Computed values

first transition state in the aqueous cleavage of the Si-N bond of Si(OSiH3)3-NHSiH3 (a cluster model of silicon oxynitride) by F⁻, 3 further explicit waters, etchant at 1 mol/L, associative path; at this point: Si-O forms and H transfer / B3LYP-D4/C-PCM / Si(central)–N(leaving) bond length: 1.710 Å / modulus of the imaginary frequency ωi: 88 cm⁻¹ / bond-forming Si–O distance: 2.192 Å / ∠(incoming group···central atom–leaving group): 83 deg
second transition state in the aqueous cleavage of the Si-N bond of Si(OH)3-NHSiH3 (a cluster model of silicon nitride) by F⁻ with NH4⁺, 3 further explicit waters, etchant at 1 mol/L, its parts already together, associative path; at this point: H transfer / B3LYP-D4/C-PCM / Si(central)–N(leaving) bond length: 1.865 Å / modulus of the imaginary frequency ωi: 1059 cm⁻¹
third intermediate in the aqueous cleavage of the Si-N bond of Si(OH)3-NH2 (a cluster model of silicon nitride) by OH⁻ with N(CH3)4⁺, 3 further explicit waters, etchant at 1 mol/L, its parts already together, associative path; at this point: adduct / B3LYP-D4/C-PCM / Si(central)–N(leaving) bond length: 2.070 Å
gaseous Si(NMe2)3(OEt), name: tris(dimethylamino)(ethoxy)silane / ωB97X-D3(BJ) / r(Si-N) (center to ligand): 1.710 Å / Si-O internuclear distance: 1.651 Å / smallest angle between two Si–N bonds at the same Si atom: 106 deg / largest nitrogen–silicon–nitrogen bond angle: 115 deg / N-Si-O bond angle (min.): 103 deg / maximum bond angle θ(N-Si-O): 115 deg
intermediate minimum along the reaction coordinate for Si–N scission by HF in the water-solvated SiCN model cluster Si(OH)3-NHSi(CH3)3, 3 further explicit waters, etchant at 1 mol/L, associative path; at this point: adduct / B3LYP-D4/C-PCM / Si(central)–N(leaving) bond length: 1.943 Å / internuclear separation R(Si–F) of the new bond: 1.718 Å / angle θ between the newly formed bond and the bond to the leaving group (LG): 179 deg
second reaction intermediate for cleavage of the Si–N bond in Si(NH2)3-NHSiH3 (silicon nitride cluster model) by NH2O⁻ in aqueous solution, 3 further explicit waters, etchant at 1 mol/L, associative path; at this point: adduct / B3LYP-D4/C-PCM / Si(central)–N(leaving) bond length: 2.120 Å / internuclear separation R(Si–O) of the new bond: 1.767 Å / angle θ between the newly formed bond and the bond to the leaving group (LG): 177 deg
intermediate in the aqueous cleavage of the Si-N bond of Si(OH)3-N(SiH3)2 (a cluster model of silicon nitride) by H2SO4, 3 further explicit waters, etchant at 1 mol/L, its parts already together, associative path; at this point: adduct / B3LYP-D4/C-PCM / Si(central)–N(leaving) bond length: 1.986 Å
product complex of the gas-phase reaction Si(CH3)3(N(CH3)2) + B(OH)(OSiH3)2 → Si(CH3)3(OB(OSiH3)2) + HN(CH3)2, singlet; second reactant: a molecular model of boron's hydroxyl; surface modeled: silica / ωB97X-D3(BJ) / length of the Si–N bond that is cleaved in the reaction: 3.92 Å / Mayer bond index of the Si-N bond that the reaction cleaves: 0.00 / length of the H–O bond that is cleaved in the reaction: 2.57 Å / Mayer bond index of the H-O bond that the reaction cleaves: 0.00 / d(Si–O) for the bond formed by the reaction: 1.65 Å / Mayer bond order of the Si–O bond formed in the reaction: 1.09
gas-phase conversion of SiCl4 to SiCl3N(CH3)2 via protonolysis by HN(CH3)2 with release of HCl / ωB97X-D3(BJ) / Si-N distance (new bond, first product): 1.68 Å / Mayer bond order (MBO) of the newly formed Si–N bond in the first product: 1.27 / Hirshfeld charge q(Si) in the first product: 0.38 e / length of the new hydrogen–chlorine bond in the second reaction product: 1.28 Å / BO_Mayer(H–Cl) of the new bond in product 2: 0.99
second transition state in the aqueous cleavage of the Si-N bond of Si(NH2)3-N(SiH3)2 (a cluster model of silicon nitride) by HF with HCl, 3 further explicit waters, etchant at 1 mol/L, its parts already together, associative path; at this point: 2 H transfers / B3LYP-D4/C-PCM / Si(central)–N(leaving) bond length: 1.741 Å / modulus of the imaginary frequency ωi: 511 cm⁻¹
the fourth transition state in the aqueous cleavage of the Si-N bond of SiF3-NHSiH3 (a cluster model of silicon nitride) by HF with HCl, 3 further explicit waters, etchant at 1 mol/L, its parts already together, associative path; at this point: Si-N breaks and H transfer / B3LYP-D4/C-PCM / Si(central)–N(leaving) bond length: 3.260 Å / modulus of the imaginary frequency ωi: 51 cm⁻¹
the fourth transition state in the aqueous cleavage of the Si-N bond of Si(NH2)3-NH2 (a cluster model of silicon nitride) by water (helped by H2SO4), 3 further explicit waters, etchant at 1 mol/L, its parts already together, associative path; at this point: Si-N breaks / B3LYP-D4/C-PCM / Si(central)–N(leaving) bond length: 3.012 Å / modulus of the imaginary frequency ωi: 48 cm⁻¹
fourth transition state in the aqueous cleavage of the Si-N bond of Si(NH2)2F-NHSiH3 (a cluster model of silicon nitride) by F⁻, 3 further explicit waters, etchant at 1 mol/L, associative path; at this point: H transfer / B3LYP-D4/C-PCM / Si(central)–N(leaving) bond length: 1.931 Å / modulus of the imaginary frequency ωi: 999 cm⁻¹
first transition state of the Si-N bond-breaking wet-etch reaction of Si(OH)3-NHSiF3 (SiN_x cluster model) with aqueous OH⁻, 3 further explicit waters, etchant at 1 mol/L, associative path; at this point: Si-O forms and H transfer / B3LYP-D4/C-PCM / Si(central)–N(leaving) bond length: 1.762 Å / modulus of the imaginary frequency ωi: 181 cm⁻¹ / bond-forming Si–O distance: 2.412 Å / ∠(incoming group···central atom–leaving group): 174 deg
intermediate in the aqueous cleavage of the Si-N bond of Si(OH)3-NH2 (a cluster model of silicon nitride) by water (helped by acetic acid), 3 further explicit waters, etchant at 1 mol/L, associative path; at this point: adduct / B3LYP-D4/C-PCM / Si(central)–N(leaving) bond length: 1.992 Å
gas-phase protolysis Si(CH3)3(N(CH3)2) + N2H4 → Si(CH3)3(NHNH2) + HN(CH3)2 / ωB97X-D3(BJ) / Si-N distance (new bond, first product): 1.74 Å / Mayer bond order (MBO) of the newly formed Si–N bond in the first product: 1.11 / Hirshfeld charge q(Si) in the first product: 0.41 e / length of the new hydrogen–nitrogen bond in the second reaction product: 1.01 Å / BO_Mayer(H–N) of the new bond in product 2: 0.98
gas-phase reaction Si(CH3)3(N(CH3)2) + cyclo[CH2SiH2CH2SiH2] → Si(CH3)3(CH2SiH2CH2SiH2N(CH3)2), second reactant: a molecular model of a carbosilane ring of two Si; surface modeled: a low-k organosilicate / ωB97X-D3(BJ) / length of the first reactant's silicon–nitrogen bond undergoing reaction: 1.74 Å / BO_Mayer(Si–N) of the reacting bond in reactant 1: 1.07 / atomic charge of Si in the first reactant from Hirshfeld population analysis: 0.41 e / separation between the Si and C atoms of the second reactant's reacting bond: 1.89 Å / Si-C Mayer BO (reacting bond, reactant 2): 1.03 / Hirshfeld charge of the reacting Si atom in the second reactant: 0.34 e
the second transition state in the aqueous cleavage of the Si-N bond of Si(NH2)(OH)2-NHSiH3 (a cluster model of silicon nitride) by water (helped by H3PO4), 3 further explicit waters, etchant at 1 mol/L, associative path; at this point: H transfer / B3LYP-D4/C-PCM / Si(central)–N(leaving) bond length: 1.754 Å / modulus of the imaginary frequency ωi: 607 cm⁻¹
third transition state in the aqueous cleavage of the Si-N bond of SiF3-N(SiH3)2 (a cluster model of silicon nitride) by two HF, 3 further explicit waters, etchant at 1 mol/L, its parts already together, associative path; at this point: Si-O forms / B3LYP-D4/C-PCM / Si(central)–N(leaving) bond length: 1.957 Å / modulus of the imaginary frequency ωi: 77 cm⁻¹ / bond-forming Si–O distance: 3.026 Å / ∠(incoming group···central atom–leaving group): 85 deg
the first transition state in the aqueous cleavage of the Si-N bond of Si(OSi(OH)3)(OH)2-NHSiH3 (a cluster model of nitride with silica on it) by water (helped by H3PO4), 3 further explicit waters, etchant at 1 mol/L, associative path; at this point: Si-O forms / B3LYP-D4/C-PCM / Si(central)–N(leaving) bond length: 1.860 Å / modulus of the imaginary frequency ωi: 122 cm⁻¹ / bond-forming Si–O distance: 2.425 Å / ∠(incoming group···central atom–leaving group): 177 deg
the fourth intermediate in the aqueous cleavage of the Si-N bond of Si(NH2)2F-NHSiH3 (a cluster model of silicon nitride) by NH2OH (by its O), 3 further explicit waters, etchant at 1 mol/L, associative path; at this point: adduct / B3LYP-D4/C-PCM / Si(central)–N(leaving) bond length: 1.723 Å / internuclear separation R(Si–O) of the new bond: 1.635 Å / angle θ between the newly formed bond and the bond to the leaving group (LG): 125 deg
the first intermediate in the aqueous cleavage of the Si-N bond of Si(NHSiH3)2(OH)-NHSiH3 (a cluster model of silicon nitride) by H3PO4, 3 further explicit waters, etchant at 1 mol/L, associative path; at this point: adduct / B3LYP-D4/C-PCM / Si(central)–N(leaving) bond length: 1.755 Å
the second transition state in the aqueous cleavage of the Si-N bond of Si(NH2)3-N(SiH3)2 (a cluster model of silicon nitride) by water, 3 further explicit waters, in pure water, associative path; at this point: H transfer / B3LYP-D4/C-PCM / Si(central)–N(leaving) bond length: 1.990 Å / modulus of the imaginary frequency ωi: 278 cm⁻¹
first transition state in the aqueous cleavage of the Si-N bond of Si(OH)3-NH2 (a cluster model of silicon nitride) by HF with H3PO4, 3 further explicit waters, etchant at 1 mol/L, its parts already together, associative path; at this point: Si-F forms and H transfer / B3LYP-D4/C-PCM / Si(central)–N(leaving) bond length: 1.860 Å / modulus of the imaginary frequency ωi: 256 cm⁻¹ / bond-forming Si–F distance: 2.367 Å / ∠(incoming group···central atom–leaving group): 174 deg
the intermediate in the aqueous cleavage of the Si-N bond of Si(NHSiH3)2(OH)-NHSiH3 (a cluster model of silicon nitride) by H2F3⁻, 3 further explicit waters, etchant at 1 mol/L, associative path; at this point: adduct / B3LYP-D4/C-PCM / Si(central)–N(leaving) bond length: 1.981 Å / internuclear separation R(Si–F) of the new bond: 1.743 Å / angle θ between the newly formed bond and the bond to the leaving group (LG): 178 deg
third transition state for H3PO4-assisted hydrolysis of the Si–N bond in the silicon nitride cluster model Si(NHSiH3)(NH2)2-NH2 in aqueous solution, 3 further explicit waters, etchant at 1 mol/L, associative path; at this point: Si-N breaks / B3LYP-D4/C-PCM / Si(central)–N(leaving) bond length: 3.154 Å / modulus of the imaginary frequency ωi: 57 cm⁻¹
second transition state in the aqueous cleavage of the Si-N bond of Si(OH)3-NH2 (a cluster model of silicon nitride) by acetic acid, 3 further explicit waters, etchant at 1 mol/L, associative path; at this point: Si-N breaks / B3LYP-D4/C-PCM / Si(central)–N(leaving) bond length: 2.590 Å / modulus of the imaginary frequency ωi: 89 cm⁻¹
fifth intermediate in the aqueous cleavage of the Si-N bond of Si(NH2)3-NHSiH3 (a cluster model of silicon nitride) by HF with H3PO4, 3 further explicit waters, etchant at 1 mol/L, its parts already together, associative path; at this point: adduct / B3LYP-D4/C-PCM / Si(central)–N(leaving) bond length: 1.939 Å
fourth transition state in the aqueous cleavage of the Si-N bond of SiF3-N(SiH3)2 (a cluster model of silicon nitride) by F⁻ with NH4⁺, 3 further explicit waters, etchant at 1 mol/L, its parts already together, associative path; at this point: 2 H transfers / B3LYP-D4/C-PCM / Si(central)–N(leaving) bond length: 2.039 Å / modulus of the imaginary frequency ωi: 787 cm⁻¹
second transition state in the aqueous cleavage of the Si-N bond of Si(NH2)3-NHSiF3 (a cluster model of silicon nitride) by acid hydrolysis with H3O⁺, 3 further explicit waters, etchant at 1 mol/L, associative path; at this point: 3 H transfers / B3LYP-D4/C-PCM / Si(central)–N(leaving) bond length: 1.767 Å / modulus of the imaginary frequency ωi: 673 cm⁻¹
third transition state for NH3-assisted hydrolysis of the Si–N bond in the silicon nitride cluster model Si(OH)3-NH2 in aqueous solution, 3 further explicit waters, etchant at 1 mol/L, associative path; at this point: Si-N breaks / B3LYP-D4/C-PCM / Si(central)–N(leaving) bond length: 2.545 Å / modulus of the imaginary frequency ωi: 125 cm⁻¹
third intermediate in the aqueous cleavage of the Si-N bond of Si(NH2)2F-N(SiH3)2 (a cluster model of silicon nitride) by acid hydrolysis with H3O⁺, 3 further explicit waters, etchant at 1 mol/L, associative path; at this point: adduct / B3LYP-D4/C-PCM / Si(central)–N(leaving) bond length: 1.734 Å / internuclear separation R(Si–O) of the new bond: 1.639 Å / angle θ between the newly formed bond and the bond to the leaving group (LG): 119 deg